| crystal | system | theory | remark | result |
|---|---|---|---|---|
| amorphous O₆₆.₆₇Si₃₃.₃₃ | W_Si, site-averaged | DFT-HSE06 | this method missed its lab check; a learned potential made the glass; HSE06 spreads holes too much in silica | E_t − E_V, vertical transition +2 → +1 3.63 eV; vertical defect level below E_c, charge state +2 to +1 3.86 eV; E_t − E_V, vertical transition +1 → +2 0.55 eV; vertical defect level below E_c, charge state +1 to +2 6.94 eV; E_t − E_V, vertical transition +1 → 0 5.47 eV; vertical defect level below E_c, charge state +1 to 0 2.02 eV |
| amorphous Ge38S62 | - | r²SCAN+rVV10 | a learned potential made the glass; its conductivities tend to be high | amorphous limit of thermal conductivity (Cahill–Pohl) at 300 K 0.40 W/m·K; high-temperature k_min from the Cahill model 0.41 W/m·K; longitudinal sound velocity 3.03 km/s; v_T 1.73 km/s |
| amorphous Ge₃₅Te₂₇Se₃₈ (at.%) | - | r²SCAN with HSE06's shift | a learned potential made the glass | index of refraction (n) for 1550 nm light 3.274 |
| amorphous Al₂O₃–TiO₂–La₂O₃ (47.3 mol% Al₂O₃, 45 mol% TiO₂, 7.8 mol% La₂O₃) | - | r²SCAN with HSE06's shift | a learned potential made the glass | calculated Tauc bandgap E_g 4.379 eV; index of refraction (n) for 633 nm light 1.960 |